DFT results

| Crystal | System | Method | Remark | Result |
|---|---|---|---|---|
| amorphous In-Zn oxide (In:Zn = 1:3) | O atom (bonded to 1 In and 3 Zn; 3.31 Å from the defect) at an O vacancy (charge 0; the missing O was bonded to 4 Zn; nearest metals Zn at 1.5 Å, Zn at 1.9 Å, Zn at 2.2 Å, Zn at 2.3 Å and Zn at 3.3 Å) | HSE06 on r²SCAN geometries | such values missed their lab check; a learned potential made the glass; includes a lasting rearrangement of the glass | quadrupole coupling C_Q of ¹⁷O 2.82 MHz |
| amorphous In-Ga-Zn-O (In:Ga:Zn = 1:1:2) | O atom (bonded to 1 Ga and 2 Zn; 2.00 Å from the defect) at an O vacancy holding two H (charge +2; as one H on metal and a hydroxyl; the missing O was bonded to 3 In and 1 Zn; nearest metals Zn at 1.9 Å, In at 2.0 Å, In at 2.3 Å, In at 2.9 Å and Zn at 3.7 Å) | r²SCAN | such values missed their lab check; a learned potential made the glass | quadrupole coupling C_Q of ¹⁷O -4.08 MHz; field-gradient asymmetry η 0.71 |
| amorphous In-Ga-Zn oxide (In:Ga:Zn = 2:1:2) | O atom (bonded to 2 In and 2 Ga; 2.94 Å from the defect) at an O vacancy holding two H (charge +2; as one H on metal and a hydroxyl; the missing O was bonded to 1 In, 1 Ga and 2 Zn; nearest metals Zn at 1.8 Å, Zn at 2.0 Å, Ga at 2.2 Å, In at 2.9 Å and Zn at 3.3 Å) | LAK on r²SCAN geometries | such values missed their lab check; a learned potential made the glass; the sign means little, as η is near 1 | quadrupole coupling C_Q of ¹⁷O -1.21 MHz |
| amorphous InGaZnO₄ (a-InGaZnO₄) | O atom (bonded to 2 In, 1 Ga and 1 Zn; 2.82 Å from the defect) at interstitial H (charge -1; as a hydroxyl; nearest metals Ga at 2.3 Å, In at 2.8 Å, In at 2.9 Å, In at 3.2 Å and In at 3.3 Å) | r²SCAN | such values missed their lab check; a learned potential made the glass; it may ionize in a larger cell; metals trap two of the electrons, and in HSE06 such forms are almost never as stable as charge +1 | quadrupole coupling C_Q of ¹⁷O 2.31 MHz; field-gradient asymmetry η 0.46 |
| amorphous ternary oxide containing indium and zinc in a mole ratio of 5 to 1 | O atom (bonded to 4 In at 2.19 to 2.25 Å), no defects, quench #2 | r²SCAN with semicore states | such values missed their lab check; a learned potential made the glass; the sign means little, as η is near 1 | quadrupole coupling C_Q of ¹⁷O -1.40 MHz |
| amorphous In-Ga-Zn oxide (In:Ga:Zn = 1:1:4) | O atom (bonded to 1 In and 3 Zn; 3.65 Å from the defect) at an O vacancy holding one H (charge -1; as H on metal; the missing O was bonded to 4 Zn; nearest metals Zn at 1.1 Å, Zn at 1.6 Å, Zn at 2.2 Å, Zn at 3.2 Å and Zn at 3.3 Å) | LAK on r²SCAN geometries | such values missed their lab check; a learned potential made the glass; metals trap two of the electrons, and in HSE06 such forms are almost never as stable as charge +1; includes a lasting rearrangement of the glass | quadrupole coupling C_Q of ¹⁷O 1.61 MHz |
| amorphous In-Ga-Zn-O (In:Ga:Zn = 3:1:1) | O atom (bonded to 2 In and 1 Ga; 2.77 Å from the defect) at interstitial H (charge -1; as H on metal; nearest metals Zn at 1.7 Å, In at 1.9 Å, In at 3.0 Å, In at 3.3 Å and Ga at 3.4 Å) | r²SCAN | such values missed their lab check; a learned potential made the glass; usually not the lowest form at this charge | quadrupole coupling C_Q of ¹⁷O 4.77 MHz; field-gradient asymmetry η 0.27 |
| amorphous In-Ga-Zn-O (In:Ga:Zn = 2:1:1) | O atom (bonded to 3 In; 2.70 Å from the defect) at interstitial H (charge -1; as a hydroxyl; nearest metals Ga at 2.4 Å, Ga at 2.7 Å, In at 2.7 Å, Ga at 2.8 Å and Ga at 3.1 Å) | LAK on r²SCAN geometries | such values missed their lab check; a learned potential made the glass; the structure isn't a minimum in HSE06; it may ionize in a larger cell; metals trap two of the electrons, and in HSE06 such forms are almost never as stable as charge +1 | quadrupole coupling C_Q of ¹⁷O 3.28 MHz |
| amorphous In-Ga-Zn-O (In:Ga:Zn = 4:1:1) | O atom (bonded to 1 In and 2 Ga; 3.38 Å from the defect) at interstitial H (charge -1; as a hydroxyl; nearest metals In at 2.6 Å, In at 2.6 Å, Zn at 2.7 Å, In at 2.8 Å and In at 2.8 Å) | HSE06 on r²SCAN geometries | such values missed their lab check; a learned potential made the glass; metals trap two of the electrons, and in HSE06 such forms are almost never as stable as charge +1 | quadrupole coupling C_Q of ¹⁷O 5.33 MHz |
| amorphous In-Ga-Zn-O (In:Ga:Zn = 10:1:1) | O atom (bonded to 3 In; 2.90 Å from the defect) at an O vacancy holding one H (charge -1; as H on metal; the missing O was bonded to 3 In; nearest metals Ga at 1.6 Å, In at 2.1 Å, In at 2.1 Å, In at 2.2 Å and In at 3.9 Å) | LAK on r²SCAN geometries | such values missed their lab check; a learned potential made the glass; it may ionize in a larger cell; metals trap two of the electrons, and in HSE06 such forms are almost never as stable as charge +1 | quadrupole coupling C_Q of ¹⁷O 3.98 MHz |
| amorphous ternary oxide containing indium and gallium in a mole ratio of 1 to 1 | O atom (bonded to 3 In and 1 Ga at 1.84 to 2.30 Å), no defects, quench #3 | LAK on r²SCAN geometries | such values missed their lab check; a learned potential made the glass | quadrupole coupling C_Q of ¹⁷O -2.03 MHz |
| amorphous In-Ga oxide (In:Ga = 3:1) | O atom (bonded to 2 In and 1 Ga; 2.67 Å from the defect) at an O vacancy holding one H (charge -1; as H on metal; the missing O was bonded to 3 In and 1 Ga; nearest metals Ga at 1.3 Å, In at 1.7 Å, In at 2.6 Å, In at 2.6 Å and In at 3.7 Å) | HSE06 on r²SCAN geometries | such values missed their lab check; a learned potential made the glass; metals trap two of the electrons, and in HSE06 such forms are almost never as stable as charge +1 | quadrupole coupling C_Q of ¹⁷O 5.79 MHz |
| amorphous In-Ga-Zn-O (In:Ga:Zn = 3:1:2) | O atom (bonded to 3 In at 2.13 to 2.18 Å), no defects, quench #2 | r²SCAN | such values missed their lab check; a learned potential made the glass | quadrupole coupling C_Q of ¹⁷O 5.97 MHz; field-gradient asymmetry η 0.36 |
| amorphous Ga₂O₃ (a-Ga₂O₃) | O atom (bonded to 3 Ga; 2.99 Å from the defect) at interstitial H (charge +1; as a hydroxyl; nearest metals Ga at 2.4 Å, Ga at 2.5 Å, Ga at 2.8 Å, Ga at 3.3 Å and Ga at 3.3 Å) | HSE06 on r²SCAN geometries | such values missed their lab check; a learned potential made the glass; includes a lasting rearrangement of the glass | quadrupole coupling C_Q of ¹⁷O 6.11 MHz |
| amorphous In-Ga-Zn-O (In:Ga:Zn = 1:3:6) | O atom (bonded to 2 Ga and 1 Zn; 2.77 Å from the defect) at an O vacancy (charge +2; the missing O was bonded to 2 Ga and 1 Zn; nearest metals Ga at 1.8 Å, Zn at 2.0 Å, Ga at 2.7 Å, Zn at 3.0 Å and Zn at 3.5 Å) | r²SCAN | such values missed their lab check; a learned potential made the glass; includes a lasting rearrangement of the glass | quadrupole coupling C_Q of ¹⁷O 5.92 MHz; field-gradient asymmetry η 0.05 |
| amorphous In-Ga oxide (In:Ga = 2:1) | O atom (bonded to 1 In and 2 Ga; 3.42 Å from the defect) at an O vacancy (charge 0; the missing O was bonded to 1 In and 2 Ga; nearest metals Ga at 2.0 Å, In at 2.1 Å, Ga at 2.3 Å, In at 2.4 Å and In at 3.2 Å) | LAK on r²SCAN geometries | such values missed their lab check; a learned potential made the glass | quadrupole coupling C_Q of ¹⁷O -2.48 MHz |
| amorphous In-Ga-Zn-O (In:Ga:Zn = 5:1:3) | O atom (bonded to 1 In, 1 Ga and 2 Zn; 3.85 Å from the defect) at interstitial H (charge -1; as H on metal; nearest metals In at 2.0 Å, In at 2.1 Å, In at 2.3 Å, Zn at 2.8 Å and Ga at 3.4 Å) | r²SCAN | such values missed their lab check; a learned potential made the glass; usually not the lowest form at this charge | quadrupole coupling C_Q of ¹⁷O 1.95 MHz; field-gradient asymmetry η 0.78 |
| amorphous In-Ga-Zn-O (In:Ga:Zn = 1:3:2) | O atom (bonded to 1 Ga and 2 Zn; 2.76 Å from the defect) at an O vacancy holding one H (charge +1; as H on metal; the missing O was bonded to 1 In, 1 Ga and 1 Zn; nearest metals Zn at 1.8 Å, In at 2.2 Å, Ga at 2.7 Å, Zn at 3.3 Å and Zn at 3.7 Å) | LAK on r²SCAN geometries | such values missed their lab check; a learned potential made the glass | quadrupole coupling C_Q of ¹⁷O 3.85 MHz |